Calculated properties

Nb2AlC MAX phase (space group P63/mmc), Ru substituting for Al, 1 in 8
functional: r2SCAN+rVV10
near-Fermi-level density of states (DOS, window half-width ≈ 0.4 eV): 0.419 states/eV per atom